θ-Al2O3 in C2/m, interstitial H next to interstitial H, charge +1, spin 1/2, about C1 symmetry, nucleus: Al with 6 O at 1.85 to 2.01 Å, 3.99 Å from the atom with the most spin by HSE06 (remark: this charge is never the stable one; the isotropic part lacks core polarization) → isotropic ²⁷Al hyperfine coupling a 17.5 MHz, axial ²⁷Al hyperfine coupling b (A∥ = a + 2b) 1.38 MHz
wurtzite aluminum nitride in P6<sub>3</sub>mc, N vacancy defect neighboring a Hf-for-Al substitution (VN–HfAl), charge 0, spin 1, about Cs symmetry, nucleus: Al with 3 N at 1.90 to 1.92 Å, 2.92 Å from the atom with the most spin, mean of 2 alike by DD-PBE0 on HSE06 geometries (remark: the isotropic part lacks core polarization) → isotropic ²⁷Al hyperfine coupling a 99.7 MHz, axial ²⁷Al hyperfine coupling b (A∥ = a + 2b) 8.59 MHz